First-principles data

cyclo[C(C(CH₃)₂)CHCHC(CH₂)CHCH](ads) → cyclo[C(C(CH₂)(CH₃))CHCHC(CH₂)CHCH](ads) + H(ads) on Ru(0001) by optB88-vdW//rev-vdW-DF2 (remark: the same calculation in rev-vdW-DF2 missed its lab check) => ETS − EIS, with the adsorbed reactant as initial state 0.57 eV, apparent activation energy relative to the gas-phase reactant -3.55 eV
aqueous cleavage of the Ge-O bond of Ge(OH)3-OH by H2O2 (keeping its O-O bond), 3 further explicit waters, etchant at 1 mol/L, associative path by ωB97M-V/SMD//B3LYP-D4 (remark: this method missed its lab check) => electronic energy of the pre-reaction complex with respect to the separated reactants -44.7 kJ/mol, electronic energy of the first transition structure (Ge–O formation accompanied by 2 H transfers) measured from the reactants at infinite separation 12.3 kJ/mol, ΔEel (separated reactants → INT1 adduct) -12.3 kJ/mol, Eel(TS2, H transfer) − Eel(separated reactants) -12.8 kJ/mol, Eel(INT2, adduct) − Eel(separated reactants) -27.1 kJ/mol, E_elec(TS3, Ge–O cleavage) − ΣE_elec(isolated reactants) -15.4 kJ/mol
the gas-phase reaction Rh(C5Me5)(chd) → Rh(chd) + C5Me5, chd: 1,3-cyclohexadiene by a collision-limit estimate on r²SCAN-D4//PBE0-D3(BJ) (remark: not checked against measurements; a structure keeps a stray imaginary mode) => log10 of the upper limit to the high-pressure-limit rate constant (s⁻¹) at 200 °C -25.5, log10 of the upper limit to the high-pressure-limit rate constant (s⁻¹) at 300 °C -17.3, log10 of the upper limit to the high-pressure-limit rate constant (s⁻¹) at 400 °C -11.5
clean Mo(110) surface, tricarbonyl(trimethylenemethane)ruthenium adsorbed on a full inhibitor layer of 3-hexyne (bound by hexyne → C6H9* + ½ H2; 3.3 per nm²), less one molecule per cell,, 1.54 nm² cell by rev-vdW-DF2//r²SCAN+rVV10 (remark: not checked against measurements) => adsorption energy for molecular (undissociated) adsorption, negative if favourable -1.26 eV
wurtzite AlN with Be on 8.33% of the cation sites and O on 8.33% of the anion sites, stress-free, one quasi-random Al44Be4N44O4 cell by PBEsol => stiffened longitudinal acoustic velocity along c 10.81 km s⁻¹
CH₂* → CH* + H* on Ru/Si-terminated RuSi(110) with the CsCl structure by optB88-vdW//rev-vdW-DF2 (remark: not checked against measurements) => reaction energy relative to isolated adsorbed species, without coadsorbate interactions 0.05 eV
amorphous HfO2 with 6.7 OH per nm², tetrakis(dimethylamido)hafnium adsorbed on a full inhibitor layer of hexanethiol (bound by HexSH + OH* → C6H13S* + H2O; 4.2 per nm²), less one molecule per cell,, 1.19 nm² cell by transition-state theory on optB88-vdW//r²SCAN+rVV10 (remark: not checked against measurements; one patch of a glass that a learned potential made; the reference layer relaxed to a lower form; with estimated vibrations) => Arrhenius parameter Ea of molecular desorption at 250 °C 0.99 eV, log10 of the molecular desorption rate constant in s⁻¹ at 150 °C 7.3, log10 of the molecular desorption rate constant in s⁻¹ at 250 °C 9.6, log10 of the molecular desorption rate constant in s⁻¹ at 350 °C 11.1
rutile-type TiO₂–ZrO₂ superlattice with (001) interfaces, 2 and 1 cation planes in turn, stress-free, space group C2/c, the ideal rutile cell's axes a ≤ b by PBEsol on r²SCAN+rVV10 geometries (remark: not checked against measurements; the rutile cell can't hold a distortion that may lower it; its symmetry isn't settled) => mean Z*aa(O) -3.01 e, avg. O Born effective charge (BEC, bb component) -3.01 e, average dynamical effective charge of oxygen in the c direction -3.56 e
gas-phase dissociative ionization e⁻ + PMe2(OtBu) → PMe(OtBu)⁺ + CH3 + 2 e⁻ by ωB97M-V//ωB97X-D3(BJ) (remark: not checked against measurements) => thermodynamic threshold energy at 0 K 9.74 eV
amorphous hydrogenated silicon carbide (a-SiC:H) containing 42 at.% hydrogen (Si₄₀C₄₄H₆₀ model), reaction Si-Si + H2 → Si-H + H-Si of one molecule with one Si-Si bond, at one 2.41 Å bond picked as typical, with the attacked Si bonded to 3 C and 1 Si, and the leaving Si to 3 C and 1 Si at angles of 100°, 104° and 118° to the bond, at the transition state by r²SCAN+rVV10 (remark: the glass is a bond-switching model; other bonds change too; the highest of 4 saddles; the search may have missed a lower form) => magnitude of the imaginary frequency with all other glass atoms fixed 1079 cm-1, distance between the attacked and leaving Si atoms 3.55 angstrom, d(Si–H) between the attacked atom and the attacking atom from the molecule 1.49 angstrom, distance between the attacking H of the molecule and the transferred H 2.85 angstrom, distance between the leaving Si and the transferred H 1.50 angstrom
InGaZnO₄ (amorphous, quench rate = 270 K/ps), O atom (neighbours Zn at 1.95 Å (which has 4 O), In at 2.10 Å (5 O), In at 2.20 Å (6 O); H at 2.30 Å; 2.3 Å from the defect) at interstitial H (charge 0; as H on metal; nearest metals Zn at 1.8 Å, Zn at 2.0 Å, In at 2.3 Å, Ga at 2.7 Å and Ga at 3.1 Å) by LAK on r²SCAN geometries (remark: a learned potential made the glass; this form is never the stable one in HSE06) => s contribution to the local spin moment in the PAW sphere 0.006 electrons, p component of the local spin magnetization in the PAW sphere 0.198 electrons
clean Si(001)-2×1, with one Ge atom in the nearest like top site that isn't bonded to the site, reaction GeH4(g) → GeH3* + H* (dissociative adsorption) at the two atoms of one dimer (bare Si and bare Si), 2.36 nm² cell by HSE06-D3(BJ)//r²SCAN+rVV10 (remark: not checked against measurements) => adsorption energy before reaction, E(adsorbed) − E(separated) -0.65 eV, product energy referenced to the separated reactants -2.44 eV
gaseous SiH2(py)⁺, doublet, cation of: dihydrido(pyridine)silicon by ωB97X-D3(BJ) => centre-to-ligand Si–H distance 1.480 angstrom, d(Si–N) 1.844 angstrom, H–Si–H angle 116 °, H–Si–N interatomic angle 104 °
NH* → H* + N* on Si-terminated Mo₅Si₃(110) by harmonic transition-state theory on optB88-vdW//rev-vdW-DF2 (remark: the same calculation in rev-vdW-DF2 missed its lab check on barriers) => log₁₀ of the forward rate constant kf (s⁻¹) at 200 °C -2.2, log₁₀ of the forward rate constant kf (s⁻¹) at 300 °C 0.5, log₁₀ of the forward rate constant kf (s⁻¹) at 400 °C 2.4, log10 of the reverse rate constant in s⁻¹ at 300 °C, per site at unit coverages 1.4
PO(OMe)3 adsorbed on hydroxylated α-Al2O3(0001), with 15.3 bridging OH per nm², coverage 0.73 per nm², intact by r²SCAN+rVV10 => shortest H···O hydrogen-bond distance (surface O-H donor) 2.06 angstrom, largest P-O bond length change upon adsorption 0.013 angstrom, largest C-O bond length change upon adsorption 0.013 angstrom
gas-phase dissociative ionization e⁻ + InCl2(OEt) → InCl2⁺ + OEt + 2 e⁻ by r²SCAN-D4//ωB97X-D3(BJ) (remark: not checked against measurements; a structure keeps a stray imaginary mode) => thermodynamic threshold energy at 0 K 10.89 eV
ZB indium phosphide, point defect As_In, charge +2, atom: In with 4 P at 2.54 to 2.65 Å, 4.2 Å from the defect by r²SCAN ΔSCF (remark: such values missed their lab check, which had only other elements; one k-point can split like atoms by about 0.3 eV) => In 3d XPS chemical shift relative to the defect-free host 0.55 eV, In 3d BE shift due to initial-state effects, relative to the perfect lattice 0.56 eV, screening contribution to the In 3d binding-energy shift with respect to the pristine crystal -0.01 eV
methylated amorphous SiO₂ with 2.8 Si-CH₃/nm² and 1.4 OH/nm² (model of SiOCH), inhibitor layer of benzotriazole (bound by benzotriazole + OH* → C6H4N3* + H2O), 1.45 nm² cell by r²SCAN+rVV10 (remark: this method missed its lab check on layers' densities and losses; another form might fill its gaps; one patch of a glass that a learned potential made; the full layer is unfavourable at 200 °C and 100 Pa; the slab may have a lower form; this layer may not form) => number of molecules per unit area at saturation (until sites run out or further molecules gain over 0.5 eV less than the first) 0.7 molecules per nm²
overlayer of NH on Al-terminated RuAl(100), 1.07 nm² cell by RPBE//rev-vdW-DF2 (remark: not checked against measurements) => average formation energy per adsorbate at a coverage of 0.9 nm⁻², relative to gas-phase NH₃ and H₂ 0.18 eV, average formation energy per adsorbate at a coverage of 3.7 nm⁻², relative to gas-phase NH₃ and H₂ 0.04 eV, average formation energy per adsorbate at a coverage of 5.6 nm⁻², relative to gas-phase NH₃ and H₂ 0.02 eV, average formation energy per adsorbate at a coverage of 7.4 nm⁻², relative to gas-phase NH₃ and H₂ 0.08 eV, average formation energy per adsorbate at a coverage of 9.3 nm⁻², relative to gas-phase NH₃ and H₂ 0.11 eV, average formation energy per adsorbate at a coverage of 11.2 nm⁻², relative to gas-phase NH₃ and H₂ 0.11 eV
diamond cubic silicon, point defect Osᵢ, charge +1, spin 1/2, about D2d symmetry, nucleus: Si with 4 Si at 2.33 to 2.39 Å and 1 Os at 2.46 Å, 2.46 Å from the atom with the most spin, mean of 4 alike by PBEsol on HSE06 geometries (remark: sensitive to the k-mesh) => local spin population from Voronoi analysis 0.068 electrons
Ta(NH₂)F₅* dissociation to Ta(NH₂)F₄* + F* over ε-TaN(10-11) with N termination by harmonic transition-state theory on RPBE//rev-vdW-DF2 (remark: the path may not begin at the reactant's pose; the saddle is mainly another motion than the bond's breaking) => log10 of the reverse rate constant in s⁻¹ at 300 °C, per site at unit coverages -5.7
amorphous In-Ga-Zn oxide (In:Ga:Zn = 1:3:6), Zn atom (bonded to 4 O; 3.72 Å from the defect) at an O vacancy holding one H (charge -1; as H on metal; the missing O was bonded to 1 Ga and 3 Zn; nearest metals Ga at 1.7 Å, Zn at 2.0 Å, Zn at 2.7 Å, Zn at 3.1 Å and Zn at 3.2 Å) by HSE06 on r²SCAN geometries (remark: such values missed their lab check; a learned potential made the glass; it may ionize in a larger cell; metals trap two of the electrons, and in HSE06 such forms are almost never as stable as charge +1; the sign means little, as η is near 1) => ⁶⁷Zn quadrupolar coupling constant C_Q -33.1 MHz
Si-N cleavage reaction in silicon nitride wet etching by aqueous NH₂O⁻ (model cluster SiF₃-N(SiH₃)₂), 3 further explicit waters, etchant at 1 mol/L, associative path by ωB97M-V/C-PCM//B3LYP-D4 (remark: this method missed its lab check) => ΔG‡ of TS4 measured from the separated reactants (Si–O bond-forming step, 25 °C) -44.6 kJ/mol, ΔG of adduct intermediate IM4 with respect to the separate reactants at 25 °C -73.4 kJ/mol, G(TS5) − G(separated reactants) for H transfer at 25 °C -57.4 kJ/mol, relative free energy ΔG of the adduct IM5 at 25 °C (separated reactants taken as zero) -74.0 kJ/mol, product-complex free energy at 25 °C, referenced to the free reactants -102.5 kJ/mol
Si:Al (Fd-3m, [Al] = 9.2×10²⁰ cm⁻³, 1.85% of Si sites), periodic array of neutral dopants, at the undoped r2SCAN lattice, no spin-orbit coupling by r2SCAN (remark: not checked against measurements) => energy shift upon doping of the lowest component of the split valence band maximum -0.583 eV, share of the valence-band-edge spectral weight in the lowest split level 10 %, doping-induced shift of the second-lowest sublevel of the split valence band edge 0.166 eV, spectral weight w of the second-lowest-lying state split from the VB edge 89 %